First-principles data

1. LaFeF6 (space group Fm-3m), (001) surface, 4.3 Å film: r²SCAN surface energy 0.6 J/m2
2. NbZrCGe (11-20) (space group P-3m1), 4.9 Å thin film: HSE06 (remark: doubtful: it includes the strain energy of another functional's geometry) surface energy 2.3 J/m2